At the DFT (r2SCAN) level, TiRuIr$_{2}$ (P4/mmm) shows an elastic constant C$_{13}$ of 234.8 GPa, an elastic constant C$_{33}$ of 441.8 GPa, an elastic constant C$_{44}$ of 212.2 GPa, a ν (Hill average) of 0.281, a polycrystalline longitudinal elastic wave velocity v$_{l}$ of 5.731 km/s and a polycrystalline transverse sound velocity of 3.162 km/s.
According to DFT-PBEsol, ZrIr$_{2}$Pd (P4/mmm) has an elastic constant C$_{13}$ of 201.7 GPa, an elastic constant C$_{33}$ of 383.3 GPa, an elastic constant C$_{44}$ of 174.2 GPa, a ν (Hill average) of 0.273, a polycrystalline longitudinal elastic wave velocity v$_{l}$ of 5.342 km/s and a polycrystalline transverse sound velocity of 2.983 km/s.
According to DFT-PBEsol, NpCo2Si2 (I4/mmm) (remark: not the ground state) has an elastic constant C$_{13}$ of 120.8 GPa, an elastic constant C$_{33}$ of 266.6 GPa, an elastic constant C$_{44}$ of 118.9 GPa, a highest spin moment of any atom of 3.144 μ_B, a ν (Hill average) of 0.264 and a polycrystalline longitudinal elastic wave velocity v$_{l}$ of 5.488 km/s.
According to HISS, AuAlSnSe4 (I-4) has an elastic constant C$_{13}$ of 30.79 GPa, an elastic constant C$_{33}$ of 56.40 GPa, an elastic constant C$_{44}$ of 24.95 GPa, a ν (Hill average) of 0.279, a polycrystalline longitudinal elastic wave velocity v$_{l}$ of 3.222 km/s and a polycrystalline transverse sound velocity of 1.783 km/s.
According to DFT (r2SCAN), CuAl$_{3}$As$_{2}$Se$_{2}$ (P-4m2) has an elastic constant C$_{13}$ of 56.87 GPa, an elastic constant C$_{33}$ of 105.2 GPa, an elastic constant C$_{44}$ of 47.85 GPa, a ν (Hill average) of 0.284, a polycrystalline longitudinal elastic wave velocity v$_{l}$ of 5.429 km/s and a polycrystalline transverse sound velocity of 2.981 km/s.
At the DFT-PBEsol level, ordered Fe$_{3}$Ga$_{0.5}$Al$_{0.5}$ (P4/mmm) shows an elastic constant C$_{13}$ of 172.8 GPa, an elastic constant C$_{33}$ of 206.1 GPa, an elastic constant C$_{44}$ of 139.5 GPa, a highest spin moment of any atom of 2.329 μ_B and a ν (Hill average) of 0.347.
According to DFT-PBEsol, LiZn$_{2}$GaO$_{4}$ (I-42m) has an elastic constant C$_{13}$ of 106.4 GPa, an elastic constant C$_{33}$ of 151.7 GPa, an elastic constant C$_{44}$ of 71.63 GPa, a ν (Hill average) of 0.338, a polycrystalline longitudinal elastic wave velocity v$_{l}$ of 5.904 km/s and a polycrystalline transverse sound velocity of 2.922 km/s.
According to DFT-PBEsol, Zn$_{2}$SbMn$_{3}$O$_{8}$ (R-3m) (remark: not the ground state) has an elastic constant C$_{13}$ of 106.0 GPa, an elastic constant C$_{33}$ of 274.5 GPa, an elastic constant C$_{44}$ of 48.60 GPa, a highest spin moment of any atom of 3.871 μ_B, a ν (Hill average) of 0.346 and a polycrystalline longitudinal elastic wave velocity v$_{l}$ of 6.283 km/s.